Simulation summary

* IGZO (space group R3m, #160), Be replacing Ga, ordered approximant, net defect charge -1 e: r²SCAN distance of the beryllium atom from its nominal lattice position 0.40 Å
* c-boron nitride, Be replacing B, q = -1: r²SCAN distance of the beryllium atom from its nominal lattice position 0.00 Å
* germanium, substitutional Be atom, q = -2: r²SCAN distance of the beryllium atom from its nominal lattice position 0.00 Å